{"compound": "La5Se4S", "space_group": "I4/mmm", "method": "PBEsol", "volume [Å³ per atom]": 27}